Calculated properties

* beta-Ga2O3 (C2/m), Mg on Ga's site next to a vacancy of O, charge 0, spin 1/2, on the O site with 3 Ga at a mean 1.91 Å and the Ga site with 6 O at a mean 2.00 Å, about C1 symmetry, nucleus: Ga with 3 O at 1.84 to 1.87 Å, with the most spin: DD-PBE0 on HSE06 geometries (remark: this charge is never the stable one) ⁶⁹Ga quadrupolar coupling constant C_Q 18.4 MHz, ∫(ρ↑ − ρ↓) dV over the atom's Voronoi cell 0.485 electrons
* C diffusion into the Si-terminated CoSi₂(111) surface, 2.0 C atoms/nm², from the lowest-energy site within 2.58 Å below the surface to the lowest-energy site at a depth of 2.58–5.16 Å: RPBE + harmonic transition-state theory on rescaled rev-vdW-DF2 geometries and vibrations (remark: not checked against measurements; the thin clean slab is slightly more stable with its upper planes slid; the saddle leads to a state with a displaced host atom) log₁₀ k (T = 200 °C, k in s⁻¹) -2.8, log₁₀ k (T = 300 °C, k in s⁻¹) 0.0, log₁₀ k (T = 400 °C, k in s⁻¹) 1.9
* the gas-phase dissociative electron attachment e⁻ + RuMeF → RuF⁻ + CH3: ωB97M-V//ωB97X-D3(BJ) (remark: not checked against measurements) thermodynamic threshold (T = 0 K) 1.21 eV
* homogeneous gas reaction TiF₄ + CH₃ → TiF₃ + CH₃F (abstraction route): transition-state theory with Eckart tunneling on PBE0-D3(BJ)//ωB97X-D3(BJ) (remark: not checked against measurements) log10 k_HPL at 100 °C (k in cm³/molecule/s) -26.5, log10 k_HPL at 200 °C (k in cm³/molecule/s) -23.5, log10 k_HPL at 300 °C (k in cm³/molecule/s) -21.5, log10 k_HPL at 400 °C (k in cm³/molecule/s) -20.0
* hydroxylated monoclinic ZrO₂(1̄11) with 4.5 μ-OH per nm², after adsorbing 1.5 HCl/nm², cell area 1.33 nm²: r2SCAN+rVV10 (remark: a rebuilt layer, which a real surface needn't reach) initial-state mean Bader charge of the surface oxygen atoms that go on to bond 1 added H -1.26 e, average Bader charge on surface O atoms with 1 added H, after surface modification -1.24 e, d_bb(O–Zr), mean over intact back bonds, before modification, surface O bonded to 1 added H 2.366 Å, mean bond distance from surface O carrying 1 added H to its back-bonded Zr neighbors, intact bonds, after modification 2.310 Å
* aluminum- and gadolinium-doped Pca2_1 ZrO₂ with the two dopants on 3.12% and 3.12% of the cation sites respectively and 1.56% of the O sites vacant for charge compensation, cell and ions relaxed to zero stress, single Zr₃₀AlGdO₆₃ SQS cell: GGA-PBEsol (remark: not checked against measurements) average high-frequency dielectric constant ε_∞ 5.38
* the reaction CH2CHC(O)CHCHC* + O* → CH2CHC(O)CHCC* + OH* on Rh(211): harmonic transition-state theory on rev-vdW-DF2 (remark: this method missed its lab check on barriers) lg(k_f/s⁻¹) at 200 °C, site-normalised, unit coverages 1.1, lg(k_f/s⁻¹) at 300 °C, site-normalised, unit coverages 3.2, lg(k_f/s⁻¹) at 400 °C, site-normalised, unit coverages 4.7, log10 of the reverse reaction rate per site in s⁻¹ at unit coverages and 300 °C 2.1
* clean RuAl(110), surface Al atom (bonded to 6 Ru and Al, and to O of the adsorbate; 0.1 Å above the adsorbate-free surface's top heavy atom) beside intact adsorbed Ti(OMe)4, areal coverage of 1.00 per square nanometer: RPBE ΔSCF on r2SCAN+rVV10 geometries (remark: its lab check passed, but had no case like this; its calibration, in a metal, may not carry over) Al 2p3/2 core-level binding energy (CLBE, Fermi-level reference, aligned to one measured peak) 72.26 eV
* Si(100)-(2×1), with one H on each dimer atom, reaction Si-H* + HfBr4 → Si-HfBr3* + HBr (ligand exchange on a hydrogen-ended surface), 1.18 nm² cell: transition-state theory on HSE06-D3(BJ)//r2SCAN+rVV10 (remark: not checked against measurements; the products lie above the transition state) log₁₀ of the first-order rate constant for reaction from the adsorbed state, in s⁻¹, at 300 °C -0.4, log₁₀ of the first-order rate constant for reaction from the adsorbed state, in s⁻¹, at 400 °C 1.7
* zinc-blende GaAs (F-43m), P on Ga's site, in its lowest form at each charge: DD-r2SCAN isotropic elastic dipole in charge state +2 with the Fermi level at the VBM (positive for lattice expansion) 0.5 eV
* GaN (P6₃mc), extrinsic stacking fault (ESF) on (0001): LDA on r2SCAN geometries fault-induced potential step ΔV (electron potential energy), crossing towards the cation face -0.265 eV
* the fcc Cu(001) / fcc Ir(001) junction, listed from the bottom up, matched at 10:9 surface cells, strained by up to 1%, each crystal's close-packed rows turned from the last one's by 18°: r²SCAN (remark: this method missed its lab check; an idealized interface) W_ad of the Cu/Ir interface with Cu below 3.74 J m⁻²
* pristine α-Al₂O₃(0001), reaction Al(CF3COO)2* + CF3COOH(g) → Al(CF3COO)3* + H* (on O) at a top Al atom (originally bonded to 3 O), cell area 1.37 nm²: rev-vdW-DF2//r2SCAN+rVV10 (remark: not checked against measurements; a state may be metastable) ΔE of ligand uptake -2.13 eV
* the reaction (EtCp)* → cyclo[C(CH2CH2)CHCHCHCH]* + H* on Mo(110): harmonic transition-state theory on optB88-vdW//rev-vdW-DF2 (remark: the same calculation in rev-vdW-DF2 missed its lab check on barriers) log10 k_f(200 °C) in s⁻¹ 6.2, log10 k_f(300 °C) in s⁻¹ 7.2, log10 k_f(400 °C) in s⁻¹ 8.0, log10 of the reverse reaction rate per site in s⁻¹ at unit coverages and 300 °C 3.0
* Pd3In (Pm-3m): GGA-PBEsol cell length a 3.970 Å
* Ir, tantalum at a substitutional site: r²SCAN (remark: the same calculation in PBEsol missed its lab check) defect relaxation volume 2.9 Å3, strain derivative of the formation energy under tensile biaxial strain in the (111) plane -101 meV/%, dE_f/dε (uniaxial stress ∥ [100], tensile ε > 0) -30 meV/%